| formula | symmetry | functional | electric field gradient (EFG) Vzz at lanthanum nuclei [×10²¹ V/m²] | EFG asymmetry parameter η at the La site | magnitude of the La quadrupole coupling constant [MHz] | maximum lanthanum nuclear quadrupole resonance (NQR) frequency [MHz] | electric field gradient (EFG) Vzz at zinc nuclei [×10²¹ V/m²] | EFG asymmetry parameter η at the Zn site |
|---|---|---|---|---|---|---|---|---|
| LaZnFeSnO₆ | Pc | r2SCAN+U | -12.5 | 0.95 | 62.1 | 12.0 | 9.35 | 0.63 |